First-principles data

[r²SCAN+rVV10] adsorbate-free GaAs(001) with the c(4×4)α structure, reaction Al(CH3)3(g) → Al(CH3)2* + CH3* (dissociative adsorption; Al(CH3)2 goes to the As atom and CH3 to the Ga atom) at the two atoms of one dimer (bare Ga and bare As), the dimer is the middle one of its block, 1.28 nm² cell: R(Al-As) in the transition-state geometry, new bond = 2.47 angstrom, R(C-Ga) in the transition-state geometry, new bond = 2.02 angstrom, transition-state interatomic distance of the Al–C bond broken in the reaction = 2.64 angstrom, lower bound on the size of the imaginary frequency along the reaction coordinate at the TS = 45 cm-1